Computed values

formula, symmetry, method, remark, E_form [eV atom⁻¹]
Hf2Zr3TiIn2, Fmmm, DFT-r2SCAN, -, -0.22
Mn2FePtNiPd7, Cm, DFT-HSE06, doubtful: it includes the strain energy of another functional's geometry, -0.48
WS2O, Cmme, DFT-PBEsol, -, -0.78
K4BiSb3S4Se4, Cm, PET-MAD-S 1.6 (machine-learned potential), -, -0.84
Cu10Hg4AlGa, Cmmm, DFT-HSE06, -, -0.03
Zr6PdTe2, P-62m, DFT-r2SCAN, -, -0.69
Ti2ZrMoSeS7, Cm, r2SCAN+rVV10, -, -1.38
TaTi2Cr3P3, Amm2, DFT-PBEsol, -, -0.99
Ti4SiC2As, P-6m2, SevenNet-l3i5 (machine-learned potential), -, -0.91
Sc5As4Se, I4/m, DFT-r2SCAN, -, -1.71
LaPdAuSn2, P21/m, DFT-HSE06, doubtful: it includes the strain energy of another functional's geometry, -0.86
V2Se3, C2/m, HSE06+D3(BJ), doubtful: it includes the strain energy of another functional's geometry, -0.78
AlB2N2P, I-4m2, PET-OMat-S (machine-learned potential), -, -0.62
aluminum niobate, P21212, SevenNet-l3i5 (machine-learned potential), -, -2.66
Sn2PbP2Se6, P-3, MS2, doubtful: it includes the strain energy of another functional's geometry, -0.20
BaRuV2O8, P-3m1, DFT-r2SCAN, -, -2.39
Ag2ZnGeSe3Te, Amm2, DFT-HSE06, doubtful: it includes the strain energy of another functional's geometry, -0.32
Sr4Bi2S, I4/mmm, SOGGA, -, -1.18
Ba2La2SiGe3, Cm, DFT-r2SCAN, -, -0.77
In3Al3NP5, P3m1, SCAN+rVV10, -, -0.41
Ag2GeSTe2, Cmc21, PET-OMAD-S (machine-learned potential), -, -0.06
MnFeCoNi, P3m1, DFT-PBEsol, -, 0.00
La2Pd2Sn, P4/mbm, PET-MAD-S 1.6 (machine-learned potential), -, -0.96
Ba4Sr2AlGaO2, I4/mmm, TPSS, doubtful: it includes the strain energy of another functional's geometry, -1.17
BaCu2InSe3S, Cm, DFT-r2SCAN, -, -0.88
PbCdSe2, P63mc, DFT-r2SCAN, -, -0.63
Mg5Se3STe, Cm, DFT-r2SCAN, -, -1.37
Zr4Zn2In5, P2/m, DFT-PBEsol, -, -0.35
Cd3S2Te, P63mc, DFT-HSE06, -, -0.68
Y3BiTe2, C2/m, DFT-r2SCAN, -, -1.43
In4Ga3As4Sb3, R3m, DFT-PBEsol, -, -0.13
Pt2SnGeSe2, P21, PET-OMat-S (machine-learned potential), -, -0.54